DFT results

compound; symmetry; system; method; remark; result
amorphous In-Ga-Zn oxide (In:Ga:Zn = 1:4:1); -; "O atom (neighbours Ga at 1.79 Å (which has 4 O), Ga at 1.84 Å (4 O), Ga at 1.93 Å (5 O); 2.23 Å from the defect) at an O vacancy (charge +2; the missing O was bonded to 3 Ga; nearest metals Ga at 2.4 Å, Ga at 2.7 Å, Ga at 2.9 Å, Ga at 3.3 Å and Ga at 3.5 Å)"; HSE06 ΔSCF on r²SCAN geometries; "not checked against measurements; a learned potential made the glass; without the cell's charged background, about 0.2 eV higher per unit of positive charge"; ΔEB(O 1s) with respect to the pristine-film O average 1.04 eV
OH-terminated m-HfO₂(-111) (terminal OH: 2.3 nm⁻², bridging OH: 2.3 nm⁻²); -; "O atom (bonded to C; O-C 1.15 Å) of intact adsorbed Cr(CO)6, coverage 0.76 per nm²"; PBEsol ΔSCF on r²SCAN+rVV10 geometries; "not checked against measurements; a bond of the surface opens"; EB(O 1s) − EB(O 1s, O bonded to C in Cr(CO)₆ gas) -1.91 eV
hydroxylated α-Al₂O₃(0001) slab carrying 15.3 bridging OH groups per square nanometer of surface; -; "O atom (in CH3AlClO3; bonded to C and O; accepting an H bond from O) of the adsorbed product of the step O-AlMeCl* + O3 → O-AlCl(OOOMe)* (earlier: AlMe2Cl monomer binds at O-H and loses Me as CH4), coverage 0.73 per nm²"; HSE06 ΔSCF on r²SCAN+rVV10 geometries; "not checked against measurements; the product may have lower forms; less sure, as electrons probably drifted into a level that the hole pulls down"; BE(O 1s) − BE(O 1s, O bonded to O in O₃ gas) -4.17 eV
baddeleyite (ZrO₂); -; hafnium–hafnium complex (Hf(Zr)–Hf(Zr)), charge 0, atom: O with 2 Hf at 2.14 to 2.25 Å and 2 Zr at 2.17 to 2.28 Å, 2.1 Å from the defect; PBEsol ΔSCF on r²SCAN geometries; such values missed their lab check; "O 1s core-level shift relative to the same site in the perfect crystal 0.03 eV; O 1s core-level binding energy shift relative to the average over O sites in the perfect crystal 0.25 eV"
amorphous HfO2 on amorphous In3GaZn2O8; -; "O atom (bonded to 2 Hf at 1.94 to 1.97 Å with an angle of 118°; 2.9 Å from the defect's centre; 6.2 Å into the amorphous HfO2 from the interface) at an O vacancy (charge 0; 5.5 Å into the amorphous HfO2 from the interface) in a stack"; HSE06 ΔSCF; "atoms' shifts narrowly missed their lab check; one small model of the interface"; change in the same atom's O 1s binding energy on introducing the defect -0.01 eV
amorphous Ga-Zn oxide (Ga:Zn = 5:1); -; O atom (neighbours Ga at 1.82 Å (which has 4 O), Ga at 1.91 Å (5 O), Ga at 2.01 Å (6 O)), defect-free, quenched sample 7; r²SCAN ΔSCF; "not checked against measurements; a learned potential made the glass"; ΔEB(O 1s) with respect to the pristine-film O average -0.55 eV
SiO2 on 3C-SiC(001); -; "O atom (bonded to 2 Si at 1.62 Å with an angle of 170°; 5.0 Å into the amorphous SiO2 from the interface) in a stack"; PBEsol ΔSCF on HSE06 geometries; "atoms' shifts narrowly missed their lab check; one small model of the interface"; "O 1s binding energy shift relative to the average inside the amorphous SiO₂ 0.16 eV; O 1s binding energy shift without final-state screening, measured from the average line inside the amorphous SiO₂ 0.18 eV; final-state contribution to the O 1s core-level shift relative to the mean line inside the amorphous SiO₂ -0.02 eV"
amorphous In-Ga-Zn oxide (In:Ga:Zn = 1:1:4); -; "O atom (neighbours Ga at 1.89 Å (which has 4 O), Zn at 1.97 Å (4 O), Zn at 2.06 Å (4 O), Zn at 2.08 Å (3 O); 2.61 Å from the defect) at an O vacancy holding one H (charge -1; as H on metal; the missing O was bonded to 2 Ga and 2 Zn; nearest metals Zn at 1.3 Å, Ga at 1.9 Å, Ga at 2.4 Å, Zn at 2.5 Å and Zn at 2.9 Å)"; r²SCAN ΔSCF; "not checked against measurements; a learned potential made the glass; metals trap two of the electrons, and in HSE06 such forms are almost never as stable as charge +1; without the cell's charged background, about 0.2 eV higher per unit of positive charge"; ΔEB(O 1s) with respect to the pristine-film O average 0.67 eV
amorphous oxide with a metal composition of In:Ga:Zn = 1:1:2; -; O atom (neighbours Ga at 1.84 Å (which has 4 O), Ga at 1.88 Å (4 O), Zn at 1.95 Å (4 O)), defect-free, quenched sample 7; r²SCAN ΔSCF; "not checked against measurements; a learned potential made the glass"; ΔEB(O 1s) with respect to the pristine-film O average 0.45 eV
amorphous In-Ga-O with In:Ga = 1:1; -; O atom (of those within 4 Å) whose 1s level changes most at an O vacancy holding two H (charge 0); r²SCAN ΔSCF; "not checked against measurements; a learned potential made the glass; some sites include a lasting rearrangement of the glass"; "average O 1s chemical shift from the mean oxygen binding energy in the defect-free film (8 sites) -0.02 eV; O 1s core-level binding energy shift relative to the O average in the defect-free film (minimum over 8 sites) -0.52 eV; O 1s core-level shift (CLS) from the mean O 1s BE of the defect-free film, maximum across 8 sites 1.01 eV; dispersion (1 s.d.) of oxygen 1s core-level shifts among 8 sites 0.54 eV"
amorphous oxide with a metal composition of In:Ga:Zn = 5:1:6; -; "O atom (of a hydroxyl; neighbours Zn at 2.11 Å (which has 5 O), In at 2.15 Å (5 O); H at 0.968 Å; 0.97 Å from the defect) at interstitial H (charge -1; as a hydroxyl; nearest metals In at 2.7 Å, Zn at 2.7 Å, Ga at 2.8 Å, Zn at 2.8 Å and Zn at 3.3 Å)"; r²SCAN ΔSCF; "a learned potential made the glass; it may ionize in a larger cell; metals trap two of the electrons, and in HSE06 such forms are almost never as stable as charge +1; without the cell's charged background, about 0.2 eV higher per unit of positive charge"; ΔEB(O 1s) with respect to the pristine-film O average 0.04 eV
hexagonal La2O3; P-3m1; Hf on La's site next to a vacancy of O, charge +1, on the O site with 6 La at 2.73 Å, atom: O with 1 Hf at 2.20 Å, 4 La at 2.67 to 2.79 Å and 2 O at 2.75 to 2.78 Å, 2.2 Å from the defect; HSE06 ΔSCF on r²SCAN geometries; such values missed their lab check; "O 1s core-level shift relative to the same site in the perfect crystal 0.28 eV; O 1s core-level binding energy shift relative to the average over O sites in the perfect crystal 0.02 eV"
W(001)/o-Hf₀.₅Zr₀.₅O₂/W(001) capacitor; -; "O atom (bonded to 1 Hf at 2.04 Å and 2 Zr at 2.15 to 2.16 Å; 3.3 Å from the defect's centre; 3.6 Å into the orthorhombic Hf0.5Zr0.5O2 from the electrode's outer plane that the polarization points towards) at an O vacancy (2.0 Å into the orthorhombic Hf0.5Zr0.5O2 from the electrode's outer plane that the polarization points towards) in a stack"; PBEsol ΔSCF on r²SCAN geometries; "atoms' shifts narrowly missed their lab check; one small model of the interface; the shift's zero is unsure by a few tenths of an eV"; "O 1s core-level binding-energy shift relative to the mean line 3 to 5.5 Å from the metal in the defect-free orthorhombic Hf₀.₅Zr₀.₅O₂ -0.31 eV; initial-state part of the O 1s shift (relative to the mean line 3 to 5.5 Å from the metal in the orthorhombic Hf0.5Zr0.5O2 without the defect) -0.14 eV; final-state (screening) part of the O 1s shift (relative to the mean line 3 to 5.5 Å from the metal in the orthorhombic Hf0.5Zr0.5O2 without the defect) -0.17 eV"
(001)-oriented monoclinic HfO₂ between (001)-oriented Ti₃AlC electrodes; -; "O atom (bonded to 3 Hf at 2.00 to 2.14 Å; 2.7 Å from the defect's centre; 4.3 Å into the monoclinic HfO2(001) from the electrode's outer plane) at Mg on Hf's site (2.9 Å into the monoclinic HfO2(001) from the electrode's outer plane) in a stack"; r²SCAN ΔSCF; "atoms' shifts narrowly missed their lab check; one small model of the interface; the stack's own moments are left out; the shift's zero is unsure by a few tenths of an eV"; O 1s binding energy shift referenced to the average in defect-free monoclinic HfO₂(001) at 3–5.5 Å from the metal -0.40 eV
low-cristobalite SiO₂ (101) facet terminated by single silanols at 4.9/nm²; -; "O atom (in C9H17N2O3Zr; bonded to C and O; accepting an H bond from O; one of 2 alike) of the adsorbed product of the step O-Zr(C5H5)(NMe2)2* + O3 → O-Zr(NMe2)2(C5H5O3)* (earlier: ZrCp(NMe2)3 binds at O-H and loses NMe2 as HNMe2), coverage 0.61 per nm²"; PBEsol ΔSCF on r²SCAN+rVV10 geometries; "not checked against measurements; the product may have lower forms; less sure, as electrons probably drifted into a level that the hole pulls down"; BE(O 1s) − BE(O 1s, O bonded to O in O₃ gas) -2.46 eV
Cl:Si₀.₅Ge₀.₅(100)-(2×1) with both atoms of every dimer singly Cl-terminated; -; O atom (bonded to Si and Ge of the surface) of reacted O3 (split into 2 × O (on Si) and O (on Ge and Si)), coverage 0.82 per nm²; HSE06 ΔSCF on r²SCAN+rVV10 geometries; "not checked against measurements; one random arrangement of the alloy; other products may be lower"; BE(O 1s) − BE(O 1s, O bonded to O in O₃ gas) -5.18 eV
Mo(110) (clean surface); -; O atom (bonded to W, and to 3 Mo of the surface) of intact adsorbed WOCl4, coverage 0.89 per nm²; RPBE ΔSCF on r²SCAN+rVV10 geometries; "not checked against measurements; partly dissociated, with a bond stretched by over 18%; at best metastable, as a reacted form is lower"; ΔBE(O 1s) vs. O bonded to W in WOCl₄(g) (adsorbate-free surface work function Φ added) -3.34 eV
Cu(110) (clean surface); -; "O atom (in ClMoO2; bonded to Mo, and to 2 Cu of the surface) of the adsorbed product of the step MoO2Cl2 → MoO2Cl* + Cl*, coverage 0.93 per nm²"; r²SCAN ΔSCF on r²SCAN+rVV10 geometries; "not checked against measurements; not fully relaxed in its magnetic state; the product may have lower forms"; "ΔBE(O 1s) vs. O bonded to Mo in MoO₂Cl₂(g) (adsorbate-free surface work function Φ added) -3.65 eV; O 1s BE shift, initial-state part (adsorbate-free surface WF added, reference: O bonded to Mo in gas-phase MoO₂Cl₂) -0.68 eV; O 1s BE shift due to final-state effects, referenced to O bound to Mo in MoO₂Cl₂ vapor (WF of the adsorbate-free surface added to the BE) -2.97 eV"
amorphous Ga-Zn-O with Ga:Zn = 1:1; -; "O atom (neighbours Ga at 1.80 Å (which has 4 O), Zn at 1.93 Å (4 O), Zn at 1.93 Å (4 O); 3.3 Å from the defect) at an O vacancy holding one H (charge -1; as H on metal; the missing O was bonded to 2 Ga and 1 Zn; nearest metals Ga at 1.9 Å, Zn at 2.1 Å, Ga at 2.6 Å, Zn at 3.0 Å and Zn at 3.1 Å)"; HSE06 ΔSCF on r²SCAN geometries; "not checked against measurements; a learned potential made the glass; metals trap two of the electrons; without the cell's charged background, about 0.2 eV higher per unit of positive charge"; ΔEB(O 1s) with respect to the pristine-film O average -0.32 eV
amorphous SiO₂ capped with amorphous HfO₂; -; "O atom (bonded to 2 Si at 1.71 to 1.72 Å and 1 Hf at 2.32 Å; 6.2 Å from the defect's centre; 1.4 Å into the amorphous SiO2 from the interface) at interstitial H (charge +1; 1.3 Å into the amorphous HfO2 from the interface) in a stack"; PBEsol ΔSCF on HSE06 geometries; "atoms' shifts narrowly missed their lab check; one small model of the interface; includes a wider rearrangement of the stack"; "change in the same atom's O 1s binding energy on introducing the defect 0.26 eV; initial-state O 1s binding energy shift relative to the same atom in the defect-free structure 0.32 eV; core-hole screening contribution to the O 1s shift with respect to the same atom in the absence of the defect -0.06 eV"
Pt(111) (clean surface); -; "O atom (bonded to H and C; donating an H bond to O) of intact adsorbed hexafluoroacetylacetone (enol), coverage 0.94 per nm²"; r²SCAN ΔSCF on r²SCAN+rVV10 geometries; not checked against measurements; "core-level O 1s binding-energy shift (relative to O bonded to H and C in gaseous Hhfac, after adding the adsorbate-free surface's work function) -2.65 eV; initial-state part of the O 1s shift (relative to O bonded to H and C in gaseous Hhfac, after adding the adsorbate-free surface's work function) -0.06 eV; final-state (screening) part of the O 1s shift (relative to O bonded to H and C in gaseous Hhfac, after adding the adsorbate-free surface's work function) -2.59 eV"
bare θ-TaN(0001), ending in Ta; -; "O atom (in C2H5O; bonded to C, and to 3 Ta of the surface) of reacted EtOH (split into C2H5O (on Ta) and H (on Ta)), coverage 1.12 per nm²"; r²SCAN ΔSCF on r²SCAN+rVV10 geometries; "not checked against measurements; the surface is metastable, as it has a lower form; other products may be lower"; "core-level O 1s binding-energy shift (relative to O bonded to H and C in gaseous EtOH, after adding the adsorbate-free surface's work function) -1.14 eV; initial-state part of the O 1s shift (relative to O bonded to H and C in gaseous EtOH, after adding the adsorbate-free surface's work function) 3.04 eV; final-state (screening) part of the O 1s shift (relative to O bonded to H and C in gaseous EtOH, after adding the adsorbate-free surface's work function) -4.18 eV"
wurtzite ZnO; P63mc; Ag on Zn's site next to Si on Zn's site, charge +1, atom: O with 1 Si at 1.66 Å and 3 Zn at 2.13 to 2.17 Å, 1.7 Å from the defect; HSE06 ΔSCF on r²SCAN geometries; such values missed their lab check; O 1s XPS chemical shift relative to the defect-free host 1.81 eV
SiO₂/Si₃N₄; -; "added O atom (bonded to 2 Si at 1.61 to 1.62 Å with an angle of 121°; 2.9 Å into the amorphous Si3N4 from the interface) at interstitial O (charge 0; 2.9 Å into the amorphous Si3N4 from the interface) in a stack"; PBEsol ΔSCF on HSE06 geometries; "atoms' shifts narrowly missed their lab check; one small model of the interface; atoms move off their sites; includes this model's interface dipole"; "O 1s core-electron binding energy shift (ΔCEBE), zeroed at the interior average of the amorphous SiO₂ film without the defect -0.64 eV; O 1s initial-state shift with respect to the average binding energy in the interior of the amorphous SiO₂ without the defect -0.04 eV; O 1s final-state shift, referenced to the mean peak position in the interior of the pristine amorphous SiO₂ -0.60 eV"
β-Ga₂O₃; #12; lithium–lithium complex (Liᵢ–Li(Ga)), charge -1, on the Ga site with 6 O at 1.94 to 2.08 Å, atom: O with 2 Ga at 1.79 Å and 1 Li at 1.83 Å, 1.8 Å from the defect; r²SCAN ΔSCF; such values missed their lab check; "O 1s core-level shift relative to the same site in the perfect crystal -1.26 eV; O 1s core-level binding energy shift relative to the average over O sites in the perfect crystal -1.14 eV; initial-state contribution to the O 1s core-level shift relative to the same site in the perfect crystal -1.39 eV; ΔEB(O 1s) due to final-state effects (vs. the same site in the pristine host) 0.13 eV"
InGaZnO₄ (amorphous, 6.9 surface OH per nm²); -; "O atom (in C5H14NOSn; bonded to H and Sn; donating an H bond to O) of the adsorbed product of the step O-Sn(iPr)(NMe2)2* + H2O → O-Sn(iPr)(NMe2)(OH)* + HNMe2 (earlier: Sn(iPr)(NMe2)3 binds at O-H and loses NMe2 as HNMe2), coverage 0.86 per nm²"; r²SCAN ΔSCF on r²SCAN+rVV10 geometries; "not checked against measurements; one small patch, and a learned potential made the glass; the surface is metastable, as it has a lower form; the product may have lower forms"; "O 1s binding energy shift relative to O bonded to 2 H in gas-phase H₂O -4.34 eV; initial-state contribution to the O 1s core-level shift relative to O bonded to 2 H in gas-phase H₂O -0.88 eV; electronic relaxation part of the oxygen 1s XPS shift, referenced to O attached to 2 H in H₂O vapour -3.46 eV"
amorphous InGaZnO₄ capped with amorphous HfO₂; -; "O atom (bonded to 1 H at 0.98 Å and 2 Ga at 1.86 to 1.90 Å; bonded to the added H; 4.2 Å into the amorphous InGaZnO4 from the interface) at a Ga vacancy with added 2 H (charge +2; spin moment 1 μB; 2.3 Å into the amorphous InGaZnO4 from the interface) in a stack"; HSE06 ΔSCF; "atoms' shifts narrowly missed their lab check; one small model of the interface; the mean of any spin-split line; includes a wider rearrangement of the stack; atoms move off their sites"; O 1s core-electron binding energy shift (ΔCEBE), zeroed at the interior average of the amorphous InGaZnO₄ film without the defect 2.11 eV
alpha-quartz GeO₂; -; hydrogen–fluorine complex (Hᵢ–F(O)), charge 0, atom: O with 2 Ge at 1.76 to 1.79 Å, 2.6 Å from the defect; PBEsol ΔSCF on r²SCAN geometries; such values missed their lab check; O 1s XPS chemical shift relative to the defect-free host -0.34 eV
amorphous InGaZnO₄ capped with amorphous Al₂O₃; -; "O atom (bonded to 3 Ga at 1.87 to 1.95 Å; 3.5 Å from the defect's centre; 3.9 Å into the amorphous InGaZnO4 from the interface) at N on O's site with added H (charge 0; 0.7 Å into the amorphous InGaZnO4 from the interface) in a stack"; PBEsol ΔSCF on HSE06 geometries; "atoms' shifts narrowly missed their lab check; one small model of the interface; includes a wider rearrangement of the stack"; "O 1s core-electron binding energy shift (ΔCEBE), zeroed at the interior average of the amorphous InGaZnO₄ film without the defect 0.50 eV; O 1s initial-state shift with respect to the average binding energy in the interior of the amorphous InGaZnO₄ without the defect 0.18 eV; O 1s final-state shift, referenced to the mean peak position in the interior of the pristine amorphous InGaZnO₄ 0.32 eV"
amorphous oxide with a metal composition of In:Ga:Zn = 3:2:1; -; "O atom (neighbours Ga at 1.88 Å (which has 4 O), Ga at 1.90 Å (5 O), In at 2.41 Å (6 O), In at 2.43 Å (5 O); 2.47 Å from the defect) at interstitial H (charge -1; as H on metal; nearest metals In at 1.8 Å, Ga at 1.9 Å, Ga at 2.3 Å, In at 2.6 Å and Ga at 3.7 Å)"; HSE06 ΔSCF on r²SCAN geometries; "not checked against measurements; a learned potential made the glass; usually not the lowest form at this charge; includes a lasting rearrangement of the glass; without the cell's charged background, about 0.2 eV higher per unit of positive charge"; ΔEB(O 1s) with respect to the pristine-film O average 0.17 eV
amorphous InGaZnO₄ capped with amorphous SiO₂; -; "O atom (bonded to 1 W at 1.81 Å, 1 Ga at 1.91 Å and 1 In at 2.34 Å; bonded to the added W; 6.3 Å into the amorphous InGaZnO4 from the other interface) at W on Ga's site with added H (charge +4; 6.8 Å into the amorphous InGaZnO4 from the interface) in a stack"; PBEsol ΔSCF on HSE06 geometries; "atoms' shifts narrowly missed their lab check; one small model of the interface; includes a wider rearrangement of the stack; an unsure alignment"; "change in the same atom's O 1s binding energy on introducing the defect 1.77 eV; initial-state O 1s binding energy shift relative to the same atom in the defect-free structure 2.01 eV; core-hole screening contribution to the O 1s shift with respect to the same atom in the absence of the defect -0.24 eV"
amorphous HfO₂/monolayer MoS₂ stack; -; "O atom (bonded to 1 H at 0.99 Å and 3 Hf at 2.27 to 2.29 Å; bonded to the added H; 5.0 Å into the amorphous HfO2 from the interface) at interstitial H (charge +1; 5.4 Å into the amorphous HfO2 from the interface) in a stack"; r²SCAN ΔSCF on HSE06+D3(BJ) geometries; "atoms' shifts narrowly missed their lab check; one small model of the interface"; change in the same atom's O 1s binding energy on introducing the defect 2.14 eV